Simulation summary

When O vacancy with added H near the amorphous Al₂O₃/amorphous InGa₃Zn₂O₈ interface (4.9 Å deep in a-InGa₃Zn₂O₈, measured from interface 1) is calculated with HISS (remark: one site in one model; shallow levels aren't counted; the passivant doesn't stay bonded at the defect; includes a wider rearrangement of the stack; its depth differs with its charge), the equilibrium charge state for E_F = E_VBM of a-InGa₃Zn₂O₈ is 3 e and the stable charge q with the Fermi energy at the amorphous InGa₃Zn₂O₈ conduction-band edge is 1 e.